Computed values

Task: estimate the RPBE result for a single W adatom at a B step (with a triangular microfacet) of Al(111) (remark: the same calculation in r2SCAN+rVV10 missed its lab check on barriers; the adatom is metastable, as it's lower once it enters or rearranges the surface; it may sink or react before it hops; the adatom is partly embedded, or the surface buckles under it).
Answer: energy barrier for hops parallel to the step, at its lower edge 0.293 eV

Q: What does RPBE give for a single Pd adatom at an A step (with a square microfacet) of Zn(0001) (remark: the same calculation in r2SCAN+rVV10 missed its lab check on barriers; the adatom is metastable, as it's lower once it enters or rearranges the surface)?
A: The energy barrier for hops parallel to the step, at its lower edge is 0.173 eV.

Q: What does GGA-PBEsol give for a single chromium adatom at the B-type step edge, with its triangular microfacet, on ruthenium (0001) (remark: the same calculation in r2SCAN+rVV10 missed its lab check on barriers; functionals disagree on its spin)?
A: The energy barrier for hops parallel to the step, at its lower edge is 0.231 eV and the activation energy for hopping down over the step edge, starting at the upper edge is 0.600 eV.

Q: What does GGA-PBEsol give for a single Ni adatom at an A step (with a square microfacet) of Ti(0001) (remark: the same calculation in r2SCAN+rVV10 missed its lab check on barriers)?
A: The energy barrier for hops parallel to the step, at its lower edge is 0.376 eV, the additional step-edge barrier for hopping down, taken as descent saddle energy minus terrace saddle energy is 1.145 eV and the excess energy of the exchange-descent transition state over the terrace-diffusion transition state is 0.220 eV.

Task: estimate the RPBE result for the Ta monomer at an A step (square microfacet) on Hf(0001) (remark: the same calculation in r2SCAN+rVV10 missed its lab check on barriers; functionals disagree on its spin; the slab's magnetism may be an artefact).
Answer: energy barrier for hops parallel to the step, at its lower edge 0.860 eV, activation energy for hopping down over the step edge, starting at the upper edge 1.821 eV and descent saddle-point energy for the exchange mechanism, relative to the upper-edge adsorption site 0.449 eV

Task: estimate the r2SCAN+rVV10 result for a lone Pt adatom at a step of Ta(110) whose edge runs along a close-packed row (remark: this method missed its lab check on barriers; the slab's magnetism may be an artefact).
Answer: energy barrier for hops parallel to the step, at its lower edge 0.632 eV